Calculated properties

DFT-r2SCAN gives CuScSi (Pnma, #62) a magnetic moment per atom of 0.0 Bohr magnetons per atom.
DFT-PBEsol gives W4NbSi10 (I4/mmm, #139) a magnetic moment per atom of 0.0 Bohr magnetons per atom.
r2SCAN+rVV10 gives nitronium hexafluoroarsenate (C2/m, #12) a magnetic moment per atom of 0.0 Bohr magnetons per atom.
DFT-r2SCAN predicts that τ-boride Co21Ta2B6 has a magnetic moment per atom of 0.9 Bohr magnetons per atom.
DFT-r2SCAN gives HfLi2TeO6 (R3, #146) a magnetic moment per atom of 0.0 Bohr magnetons per atom.
r2SCAN+rVV10 gives ErO4N (Aem2, #39) (remark: 4f moments left out) a magnetic moment per atom of 0.0 Bohr magnetons per atom.
DFT-r2SCAN gives Mo7FeBa24O48 (P1, #1) (remark: the magnetic order is undecided) a magnetic moment per atom of 0.1 Bohr magnetons per atom.
DFT-HSE06 gives NaBi4Cu3W8O32 (P-1) a magnetic moment per atom of 0.0 Bohr magnetons per atom.